Crystal	Space group	Case	Theory	Work function [eV]
RhSrGe3 (101) surface	#107	Ge-terminated, with Ge and Rh beneath	r²SCAN	4.65